{"compound": "YSF", "space_group": "Pnma", "method": "r2SCAN meta-GGA", "Y phonon band center [cm^-1]": 165, "S phonon band center [cm^-1]": 230, "F phonon band center [cm^-1]": 282}
{"compound": "MnV2Se4S2", "space_group": "R3m", "method": "r²SCAN+rVV10", "Mn phonon band center [cm^-1]": 201, "V phonon band center [cm^-1]": 255, "Se phonon band center [cm^-1]": 161, "S phonon band center [cm^-1]": 212}
{"compound": "Ta2C", "space_group": "Pnma", "method": "r2SCAN meta-GGA", "Ta phonon band center [cm^-1]": 161, "C phonon band center [cm^-1]": 647}
{"compound": "CuAsTe", "space_group": "Pnma", "method": "r2SCAN meta-GGA", "Cu phonon band center [cm^-1]": 140, "As phonon band center [cm^-1]": 154, "Te phonon band center [cm^-1]": 118}
{"compound": "SrPd2Ge2", "space_group": "I4/mmm", "method": "r2SCAN meta-GGA", "Sr phonon band center [cm^-1]": 112, "Pd phonon band center [cm^-1]": 104, "Ge phonon band center [cm^-1]": 153}
{"compound": "FeIn2PuO8", "space_group": "Cmmm", "method": "r²SCAN+U", "Fe phonon band center [cm^-1]": 213, "In phonon band center [cm^-1]": 168, "Pu phonon band center [cm^-1]": 177, "O phonon band center [cm^-1]": 399}
{"compound": "CuSeO4·H2O", "space_group": "P-1", "method": "r2SCAN meta-GGA", "Cu phonon band center [cm^-1]": 195, "H phonon band center [cm^-1]": 1687, "Se phonon band center [cm^-1]": 332, "O phonon band center [cm^-1]": 447}
{"compound": "AgPtF6", "space_group": "P-1", "method": "r2SCAN meta-GGA", "average phonon frequency [cm^-1]": 276, "Θ_D from the first moment of the phonon DOS [K]": 530, "largest gap in the vibrational density of states (VDOS) [cm^-1]": 152, "E_ZPE [meV/atom]": 51.4, "constant-volume specific heat (Cv, 298 K) [J/(g K)]": 0.399}
{"compound": "L12 TaIr3", "space_group": "Pm-3m", "method": "r2SCAN meta-GGA", "Ta phonon band center [cm^-1]": 139, "Ir phonon band center [cm^-1]": 149}
{"compound": "SmCrTeO6", "space_group": "P-31c", "method": "r²SCAN+U", "Sm phonon band center [cm^-1]": 123, "Cr phonon band center [cm^-1]": 330, "Te phonon band center [cm^-1]": 261, "O phonon band center [cm^-1]": 466}
{"compound": "Cu2GeSeS2", "space_group": "Imm2", "method": "r2SCAN meta-GGA", "Cu phonon band center [cm^-1]": 118, "Ge phonon band center [cm^-1]": 189, "Se phonon band center [cm^-1]": 152, "S phonon band center [cm^-1]": 276}
{"compound": "Rb3AuSi4", "space_group": "Pmmn", "method": "r2SCAN meta-GGA", "Rb phonon band center [cm^-1]": 65, "Au phonon band center [cm^-1]": 76, "Si phonon band center [cm^-1]": 253}
{"compound": "LiSrNiF6", "space_group": "P-31c", "method": "r²SCAN+U", "Li phonon band center [cm^-1]": 346, "Sr phonon band center [cm^-1]": 133, "Ni phonon band center [cm^-1]": 291, "F phonon band center [cm^-1]": 277}
{"compound": "Y2TeSe2", "space_group": "Immm", "method": "r²SCAN+rVV10", "Y phonon band center [cm^-1]": 140, "Te phonon band center [cm^-1]": 90, "Se phonon band center [cm^-1]": 139}
{"compound": "Bi2Te", "space_group": "P-3m1", "method": "r²SCAN+rVV10", "average phonon frequency [cm^-1]": 77, "Θ_D from the first moment of the phonon DOS [K]": 148, "largest gap in the vibrational density of states (VDOS) [cm^-1]": 0, "E_ZPE [meV/atom]": 14.3, "constant-volume specific heat (Cv, 298 K) [J/(g K)]": 0.135}
{"compound": "Be2GeSiN4", "space_group": "I-4", "method": "r2SCAN meta-GGA", "Be phonon band center [cm^-1]": 619, "Ge phonon band center [cm^-1]": 297, "Si phonon band center [cm^-1]": 542, "N phonon band center [cm^-1]": 660}
{"compound": "SrRuOsO6", "space_group": "P312", "method": "r2SCAN meta-GGA", "Sr phonon band center [cm^-1]": 121, "Ru phonon band center [cm^-1]": 256, "Os phonon band center [cm^-1]": 182, "O phonon band center [cm^-1]": 440}
{"compound": "sarcopside Fe3(PO4)2", "space_group": "P21/c", "method": "r²SCAN+U", "Fe phonon band center [cm^-1]": 197, "P phonon band center [cm^-1]": 635, "O phonon band center [cm^-1]": 508}
{"compound": "Ca2ScAlS5", "space_group": "Cmc21", "method": "r2SCAN meta-GGA", "Ca phonon band center [cm^-1]": 154, "Sc phonon band center [cm^-1]": 216, "Al phonon band center [cm^-1]": 332, "S phonon band center [cm^-1]": 235}
{"compound": "Ag2GaAlTe4", "space_group": "I-4", "method": "r²SCAN+rVV10", "Ag phonon band center [cm^-1]": 80, "Ga phonon band center [cm^-1]": 161, "Al phonon band center [cm^-1]": 280, "Te phonon band center [cm^-1]": 111}
{"compound": "half-Heusler LuNiBi", "space_group": "F-43m", "method": "r2SCAN meta-GGA", "Lu phonon band center [cm^-1]": 107, "Ni phonon band center [cm^-1]": 165, "Bi phonon band center [cm^-1]": 103}
{"compound": "SrHf4(PO4)6", "space_group": "R-3", "method": "r2SCAN meta-GGA", "Sr phonon band center [cm^-1]": 100, "Hf phonon band center [cm^-1]": 164, "P phonon band center [cm^-1]": 662, "O phonon band center [cm^-1]": 509}
{"compound": "inverse Heusler Fe2CoGe", "method": "r2SCAN meta-GGA", "Fe phonon band center [cm^-1]": 224, "Co phonon band center [cm^-1]": 203, "Ge phonon band center [cm^-1]": 181}
{"compound": "Ba2CePtO6", "space_group": "Fm-3m", "method": "r2SCAN meta-GGA", "Ba phonon band center [cm^-1]": 92, "Ce phonon band center [cm^-1]": 184, "Pt phonon band center [cm^-1]": 199, "O phonon band center [cm^-1]": 379}
{"compound": "AgAlCl5", "space_group": "C2/c", "method": "r²SCAN+rVV10", "Ag phonon band center [cm^-1]": 107, "Al phonon band center [cm^-1]": 355, "Cl phonon band center [cm^-1]": 169}
{"compound": "Ga5P3Se3", "space_group": "Pmm2", "method": "r2SCAN meta-GGA", "Ga phonon band center [cm^-1]": 178, "P phonon band center [cm^-1]": 320, "Se phonon band center [cm^-1]": 151}
{"compound": "CsLi2Cl3", "space_group": "Pbcn", "method": "r²SCAN+rVV10", "Cs phonon band center [cm^-1]": 50, "Li phonon band center [cm^-1]": 349, "Cl phonon band center [cm^-1]": 134}
{"compound": "NiRhTeO6", "space_group": "P42nm", "method": "r²SCAN+U", "average phonon frequency [cm^-1]": 396, "Θ_D from the first moment of the phonon DOS [K]": 759, "largest gap in the vibrational density of states (VDOS) [cm^-1]": 82, "E_ZPE [meV/atom]": 73.6, "constant-volume specific heat (Cv, 298 K) [J/(g K)]": 0.425}
{"compound": "Cu2HgGeSe2S2", "space_group": "Fmm2", "method": "r2SCAN meta-GGA", "average phonon frequency [cm^-1]": 163, "Θ_D from the first moment of the phonon DOS [K]": 312, "largest gap in the vibrational density of states (VDOS) [cm^-1]": 34, "E_ZPE [meV/atom]": 30.3, "constant-volume specific heat (Cv, 298 K) [J/(g K)]": 0.300}
{"compound": "Mg2ZnWN4", "space_group": "I-42m", "method": "r2SCAN meta-GGA", "Mg phonon band center [cm^-1]": 330, "Zn phonon band center [cm^-1]": 164, "W phonon band center [cm^-1]": 200, "N phonon band center [cm^-1]": 556}
{"compound": "NiPS3", "space_group": "C2/m", "method": "r²SCAN+rVV10", "Ni phonon band center [cm^-1]": 156, "P phonon band center [cm^-1]": 413, "S phonon band center [cm^-1]": 262}
{"compound": "(C8H14N2)Br2", "space_group": "P-1", "method": "r²SCAN+rVV10", "C phonon band center [cm^-1]": 853, "H phonon band center [cm^-1]": 1715, "N phonon band center [cm^-1]": 688, "Br phonon band center [cm^-1]": 77}